* B/P co-doped amorphous silica (3 B and 2 P per 14 Si, Si28B6P4O75 supercell), reaction B-O + NH3 → B-NH2 + H-O of one molecule with one B-O bond, at one 1.36 Å bond picked for a low product, with the attacked B bonded to 3 O, and the leaving O to 1 B and 1 Si at an angle of 149° to the bond, in the product: r2SCAN+rVV10 (remark: the glass is a bond-switching model; other bonds change too) Bader atomic charge Q of the attacked boron centre 2.37 e, Bader charge on the leaving O atom -1.48 e, partial charge (Bader) on the molecule's N -1.65 e, q_Bader(transferred H) 0.67 e
* amorphous SiBCN with 8 at.% H (Si28B24N54C8H10 model), reaction B-C + NH3 → B-NH2 + H-C of one molecule with one B-C bond, at one 1.55 Å bond picked as typical, with the attacked B bonded to 2 N and 1 C, and the leaving C to 2 B and 2 Si at angles of 99°, 111° and 118° to the bond, before the molecule comes: r2SCAN+rVV10 (remark: the glass is a bond-switching model) Bader atomic charge Q of the attacked boron centre 2.18 e, Bader charge on the leaving C atom -2.74 e